Calculated properties

MACE-MPA-0 (machine-learned potential) gives Pt2Ni3Pb4 (space group P3m1) a bulk modulus of 94 GPa.

r²SCAN gives Li2ZnBr2I2 (space group P1) a bulk modulus of 14 GPa.

LDA predicts that rhombohedral ZnTe (space group R3̄m, rhombohedral) has a bulk modulus of 33 GPa. Measurements on ZnTe (F-43m) find a bulk modulus of 50 GPa.

PET-OMat-S (machine-learned potential) gives tetragonal Pd₂VGe (space group I4/mmm, tetragonal) (remark: not the ground state) a bulk modulus of 153 GPa.

PBEsol gives hexagonal Ni₂Pd₃Ba (space group P6/mmm, hexagonal) a bulk modulus of 124 GPa.

PET-OMat-S (machine-learned potential) predicts that monoclinic TaW₂TiC₄ (space group P2/m, monoclinic) has a bulk modulus of 315 GPa.

EAM (force field) predicts that tetragonal Mo₈Cu (space group I4/mmm, tetragonal) has a bulk modulus of 224 GPa.

SevenNet-0 (machine-learned potential) gives TiMo5NiPt (space group Pmm2) a bulk modulus of 244 GPa.